GaAl2B2As5 [Imm2] by MACE-MPA-0+D3(BJ) (machine-learned potential) -> bulk modulus K 91 GPa
ordered Ge0.75Si0.25 [P3m1] by Tersoff (force field) -> cell volume per atom 22 Å3/atom
KGaCuAs2 [P-4m2] by MS2 (remark: doubtful: it includes the strain energy of another functional's geometry) -> enthalpy of formation -0.2 eV/atom
Hf3SnS8 [P2/m] by PBE+D3(BJ) -> enthalpy of formation -1.4 eV/atom